DFT results

Compound & Symmetry & System & Method & Remark & Result \\
\hline
Ga3 Hf2 & Fdd2, no. 43 & (100) surface plane, HfGa-terminated, with Ga beneath & DFT (r2SCAN) & - & azimuthally averaged tensile surface stress 1.9 N/m \\
P2 Sr1 & P21/c, no. 14 & (010) surface plane, terminated by a half layer of Sr, with P beneath & DFT (r2SCAN) & - & vertical relaxation of surface strontium (negative towards the centre of the slab) -0.49 Å \\
BxIn1−xP (x = 0.967) & P63mc, no. 186 & random substitutional alloy & DFT (r2SCAN) & - & mean B–P NN distance 1.98 Å; mean In–P NN distance 2.34 Å \\
ordered PbZr0.75Ti0.25O3 & P1, no. 1 & lead vacancy (V_{Pb}), 1a site (0.24, 0.5, 0.74), most favorable growth conditions for the defect & r²SCAN with HSE06 band edges & further charges may be stable & E_form (E_F at midgap) 0.03 eV \\
Al1 Ba2 Se5 Y1 & P-1, no. 2 & potassium substituting for barium (K_{Ba}), 2i site at (0.13, 0.48, 0.29) & r²SCAN+rVV10 with HSE06 band edges & further charges may be stable & acceptor ionization energy (0/−) 0.42 eV; transition level ε(0/−) measured down from the CBM 2.11 eV \\
K2IrF6 & P-3m1 & (10-10) surface, ending in KF over 2 F & DFT (r2SCAN) & - & azimuthally averaged tensile surface stress 0.0 N/m \\
K3HSe2O8 (tripotassium hydrogen diselenate) & C2/c, no. 15 & (100) surface plane, K-terminated, with 2 O beneath & DFT (r2SCAN) & - & vertical relaxation of surface potassium (negative towards the centre of the slab) -0.24 Å \\
Sb2S3 (antimony(III) sulfide) & C2/m, no. 12 & (001) surface plane, S-terminated, with S and Sb beneath, from the bulk band edges & r²SCAN+rVV10 & - & CBM depth below vacuum 4.77 eV \\
ordered Zr0.75Ti0.25O2 & I-42m, no. 121 & chlorine substituting for oxygen (Cl_{O}), 8i site at (0.22, 0.22, 0.41) & r²SCAN with HSE06 band edges & - & transition level ε(+/0) measured from the VBM 4.30 eV; donor ionization energy (+/0) 0.83 eV \\
Dy1 Nb1 O6 Sr2 & P21/c, no. 14 & europium substituting for dysprosium (Eu_{Dy}) & r²SCAN with HSE06 band edges & - & emission FWHM at room temperature for electron capture in charge state +1 0.54 eV \\
Be1 O4 Zn3 & Pmn21, no. 31 & lithium substituting for beryllium (Li_{Be}) & r²SCAN with HSE06 band edges & further charges may be stable & acceptor ionization energy (0/−) 0.80 eV; transition level ε(0/−) measured down from the CBM 2.68 eV \\
LiCaUF8 & I-4 & (112) surface, ending in F over F and F, from the bulk band edges & hybrid DFT (HSE06) & - & valence band maximum below the vacuum level 9.46 eV \\